First-principles data

Within DFT (r2SCAN), HoRh2Si2 (I4/mmm) is found to have an electrons per atom (filled shells, Ho 5d) of 2.1, a band centre from the Fermi level (filled shells, Ho 5d) of -3.04 eV, an electrons per atom (filled shells, Rh 4d) of 8.4, a band centre from the Fermi level (filled shells, Rh 4d) of -3.49 eV, an electrons per atom (filled shells, Si 3p) of 2.8 and a band centre from the Fermi level (filled shells, Si 3p) of -4.09 eV.
Within r2SCAN+U, rubidium plutonium vanadium oxide (RbPuV<sub>2</sub>O<sub>8</sub>) (C2/m) is found to have an electrons per atom (filled shells, V 3d) of 2.9, a band centre from the valence band top (filled shells, V 3d) of -3.10 eV, an electrons per atom (filled shells, O 2p) of 4.7 and a band centre from the valence band top (filled shells, O 2p) of -2.20 eV.
intermetallic CoBi<sub>2</sub> (C2/m) was studied in r2SCAN+rVV10, where its electrons per atom (filled shells, Co 3d) equals 7.9, its band centre from the Fermi level (filled shells, Co 3d) equals -2.19 eV, its electrons per atom (filled shells, Bi 6s) equals 1.9, its band centre from the Fermi level (filled shells, Bi 6s) equals -10.93 eV, its electrons per atom (filled shells, Bi 6p) equals 3.2 and its band centre from the Fermi level (filled shells, Bi 6p) equals -3.09 eV.
Within r2SCAN+U, Mn<sub>2</sub>Ti<sub>3</sub>W(PO<sub>4</sub>)<sub>6</sub> (R3) is found to have an electrons per atom (filled shells, P 3p) of 1.0, a band centre from the valence band top (filled shells, P 3p) of -7.62 eV, an electrons per atom (filled shells, O 2p) of 5.0 and a band centre from the valence band top (filled shells, O 2p) of -5.39 eV.
Na<sub>2</sub>Pt(BO<sub>3</sub>)<sub>2</sub> (R-3) was studied in DFT (r2SCAN), where its electrons per atom (filled shells, Pt 5d) equals 7.7, its band centre from the valence band top (filled shells, Pt 5d) equals -3.29 eV, its electrons per atom (filled shells, B 2p) equals 1.0, its band centre from the valence band top (filled shells, B 2p) equals -5.12 eV, its electrons per atom (filled shells, O 2p) equals 5.0 and its band centre from the valence band top (filled shells, O 2p) equals -3.56 eV.
Within r2SCAN+rVV10, potassium sodium indium bromide (KNaIn<sub>2</sub>Br<sub>4</sub>) (P2/m) is found to have an electrons per atom (filled shells, K 3p) of 6.0, a band centre from the valence band top (filled shells, K 3p) of -12.89 eV, an electrons per atom (filled shells, In 5s) of 1.9, a band centre from the valence band top (filled shells, In 5s) of -2.54 eV, an electrons per atom (filled shells, In 5p) of 0.8 and an electrons per atom (filled shells, Br 4p) of 5.5.
Ni8Ga (I4/mmm) was studied in DFT (r2SCAN), where its electrons per atom (filled shells, Ni 3d) equals 8.8, its band centre from the Fermi level (filled shells, Ni 3d) equals -2.15 eV, its electrons per atom (filled shells, Ga 4s) equals 1.3, its band centre from the Fermi level (filled shells, Ga 4s) equals -7.90 eV, its electrons per atom (filled shells, Ga 4p) equals 2.7 and its band centre from the Fermi level (filled shells, Ga 4p) equals -4.44 eV.
Within DFT (r2SCAN), intermetallic ZrTi<sub>4</sub>In<sub>3</sub> (P4/mmm) is found to have an electrons per atom (filled shells, In 5p) of 2.5 and a band centre from the Fermi level (filled shells, In 5p) of -2.79 eV.
Within DFT (r2SCAN), intermetallic Zr<sub>4</sub>V<sub>3</sub>Mn<sub>5</sub> (Amm2) is found to have an electrons per atom (filled shells, Zr 4d) of 3.2, a band centre from the Fermi level (filled shells, Zr 4d) of -1.73 eV, an electrons per atom (filled shells, V 3d) of 3.9, a band centre from the Fermi level (filled shells, V 3d) of -1.64 eV, an electrons per atom (filled shells, Mn 3d) of 5.7 and a band centre from the Fermi level (filled shells, Mn 3d) of -2.29 eV.
intermetallic CuAgGa (C2/m) was studied in DFT (r2SCAN), where its electrons per atom (filled shells, Cu 3d) equals 9.7, its band centre from the Fermi level (filled shells, Cu 3d) equals -3.42 eV, its electrons per atom (filled shells, Ag 4d) equals 9.8, its band centre from the Fermi level (filled shells, Ag 4d) equals -5.19 eV, its electrons per atom (filled shells, Ga 4s) equals 1.3 and its band centre from the Fermi level (filled shells, Ga 4s) equals -6.56 eV.
bismuth gold oxide (BiAuO<sub>3</sub>) (Pnma) was studied in r2SCAN+rVV10, where its electrons per atom (filled shells, Bi 6s) equals 1.8, its band centre from the valence band top (filled shells, Bi 6s) equals -8.45 eV, its electrons per atom (filled shells, Bi 6p) equals 1.3, its band centre from the valence band top (filled shells, Bi 6p) equals -3.70 eV, its electrons per atom (filled shells, Au 5d) equals 8.8 and its band centre from the valence band top (filled shells, Au 5d) equals -4.38 eV.
Within DFT (r2SCAN), lanthanum cobalt palladium silicide (LaCoPdSi<sub>2</sub>) (I-4m2) is found to have an electrons per atom (filled shells, Pd 4d) of 9.2, a band centre from the Fermi level (filled shells, Pd 4d) of -4.08 eV, an electrons per atom (filled shells, Si 3p) of 3.0 and a band centre from the Fermi level (filled shells, Si 3p) of -3.26 eV.
Mg5Au4Zn2 (C2/m) was studied in DFT (r2SCAN), where its electrons per atom (filled shells, Au 5d) equals 9.8, its band centre from the Fermi level (filled shells, Au 5d) equals -5.25 eV, its electrons per atom (filled shells, Zn 3d) equals 10 and its band centre from the Fermi level (filled shells, Zn 3d) equals -7.82 eV.
potassium manganese telluride (K<sub>2</sub>MnTe<sub>2</sub>) (Ibam) was studied in r2SCAN+rVV10, where its electrons per atom (filled shells, K 3p) equals 6.0, its band centre from the valence band top (filled shells, K 3p) equals -13.75 eV, its electrons per atom (filled shells, Mn 3d) equals 5.4, its band centre from the valence band top (filled shells, Mn 3d) equals -2.54 eV, its electrons per atom (filled shells, Te 5s) equals 1.8 and its band centre from the valence band top (filled shells, Te 5s) equals -9.93 eV.
intermetallic TiVMn<sub>2</sub> (P4/mmm) was studied in DFT (r2SCAN), where its electrons per atom (filled shells, Ti 3d) equals 3.0, its band centre from the Fermi level (filled shells, Ti 3d) equals -1.83 eV, its electrons per atom (filled shells, V 3d) equals 3.9, its band centre from the Fermi level (filled shells, V 3d) equals -1.95 eV, its electrons per atom (filled shells, Mn 3d) equals 5.9 and its band centre from the Fermi level (filled shells, Mn 3d) equals -2.11 eV.
Within DFT (r2SCAN), InGa2CrS6 (C2/c) is found to have an electrons per atom (filled shells, Cr 3d) of 4.6, a band centre from the valence band top (filled shells, Cr 3d) of -2.21 eV, an electrons per atom (filled shells, S 3p) of 4.7 and a band centre from the valence band top (filled shells, S 3p) of -2.66 eV.